{"compound": "α-cristobalite SiO2(101) with 4.9 single silanols per nm²", "system": "band of the bend of OH bonded to Hf (mixed with the torsion of OH bonded to Si; the higher in wavenumber of 2 such; one mode per cell) at the reacting site after the step O-Hf(C5H5)(OH)2* + H2O → O-Hf(OH)3* + CpH (earlier: HfCp(NMe2)3 binds at O-H and loses NMe2 as HNMe2, then H2O replaces the grafted group's NMe2 with OH, releasing HNMe2 (twice)), 1.6 nm² cell", "method": "rev-vdW-DF2", "remark": "not checked against measurements; the product may have lower forms; less sure, as it couples to atoms that were held", "per-cell infrared absorption intensity for light polarized normal to the surface [km/mol]": 0.2}
{"compound": "β-Si3N4(0001) with 6.0 NH2 and 6.0 NH per nm²", "system": "band of the antisymmetric N-H stretch of weakly hydrogen-bonded NH2 bonded to Hf and Si (mixed with the N-H stretch of weakly hydrogen-bonded NH bonded to two Si; one mode per cell) at the reacting site after the step N-H* + Hf(NMe2)4 → N-Hf(NMe2)3* + HNMe2, 1.5 nm² cell", "method": "DFT (PBEsol)", "remark": "not checked against measurements; the product may have lower forms; rough, from few k-points", "integrated IR absorption intensity per cell, summed over both in-plane polarisations [km/mol]": 59}